formula & system & functional & remark & result \\
\hline
a-SiO$_2$ surface, OH coverage 4.1 nm⁻² & reaction O-H* + O-Si(nPr)(OMe)2* → (O)2Si(nPr)(OMe)* + MeOH (later ligand exchange; following O-H* + Si(nPr)(OMe)3 → O-Si(nPr)(OMe)2* + MeOH; the grafted Si is bonded to one O of the surface), 1.45 nm² cell & transition-state theory on rev-vdW-DF2//r2SCAN+rVV10 & r2SCAN+rVV10 missed its lab check on barriers; one patch of a glass that a learned potential made & log10 of the rate constant in s⁻¹ at 100 °C -3.0; log10 of the rate constant in s⁻¹ at 200 °C 0.0; log10 of the rate constant in s⁻¹ at 300 °C 1.9; log10 of the rate constant in s⁻¹ at 400 °C 3.3 \\
otherwise H-covered Ge(110) & reaction In(CH3)3(g) → In(CH3)2* + CH3* (dissociative adsorption) at two bonded surface atoms (bare Ge and bare Ge), 1.36 nm² cell & transition-state theory on HSE06-D3(BJ)//r2SCAN+rVV10 with a ωB97M-V cluster correction & r2SCAN+rVV10 missed its lab check on barriers & log10(k/s⁻¹) from the adsorbed state at 300 °C 10.4; log10(k/s⁻¹) from the adsorbed state at 400 °C 10.6; log10(k/s⁻¹) from the adsorbed state at 500 °C 10.8 \\
Si0.5Ge0.5(100)-(2×1), with one H on each dimer atom & reaction Si-H* + MgCp2 → Si-Mg(C5H5)* + CpH (ligand exchange on a hydrogen-ended surface), 1.22 nm² cell & transition-state theory on r2SCAN+rVV10 & not checked against measurements; one random arrangement of the alloy & log10(k/s⁻¹) from the adsorbed state at 100 °C -3.6; log10(k/s⁻¹) from the adsorbed state at 200 °C -0.1; log10(k/s⁻¹) from the adsorbed state at 300 °C 2.2; log10(k/s⁻¹) from the adsorbed state at 400 °C 3.8 \\
(0001) surface of β-Si$_3$N$_4$ covered by 6.0 NH$_2$ and 6.0 NH per nm² & reaction N-SiCl3* + NH2 → N-SiCl2(NH2)* + Cl (ligand's substitution by a radical; following N-H* + SiCl4 → N-SiCl3* + HCl; the grafted Si is bonded to one NH of the surface), 1.50 nm² cell & transition-state theory on r2SCAN+rVV10 & not checked against measurements; the products lie above the transition state & decadic logarithm of the kinetic constant in 1/s from the starting configuration of the reaction path at 300 °C 7.9; decadic logarithm of the kinetic constant in 1/s from the starting configuration of the reaction path at 400 °C 8.4 \\
Si(111), with one OH on each top Si atom & reaction O-H* + SiH3(NiPr2) → O-SiH3* + HNiPr2 (first ligand exchange), 1.15 nm² cell & transition-state theory on rev-vdW-DF2//r2SCAN+rVV10 & r2SCAN+rVV10 missed its lab check on barriers & log10(k/s⁻¹) from the adsorbed state at 100 °C 7.6; log10(k/s⁻¹) from the adsorbed state at 200 °C 8.5; log10(k/s⁻¹) from the adsorbed state at 300 °C 9.1; log10(k/s⁻¹) from the adsorbed state at 400 °C 9.5 \\
hydroxylated monoclinic HfO$_2$ ($\bar{1}$11) with terminal and bridging OH densities of 2.3 and 2.3 nm⁻² respectively & reaction O-H* + SiH3Me → O-SiH2Me* + H2 (first ligand exchange), 1.31 nm² cell & transition-state theory on rev-vdW-DF2//r2SCAN+rVV10 & r2SCAN+rVV10 missed its lab check on barriers & log10(k/s⁻¹) from the adsorbed state at 300 °C 6.2; log10(k/s⁻¹) from the adsorbed state at 400 °C 7.1 \\